{"compound": "rhombohedral cesium hexafluorobromate (CsBrF6)", "space_group": "R-3m", "method": "r2SCAN meta-GGA", "calculated smallest direct gap [eV]": 4.263}
{"compound": "K2MgSiS4", "space_group": "I-42m", "method": "DD-PBE0", "calculated smallest direct gap [eV]": 5.754}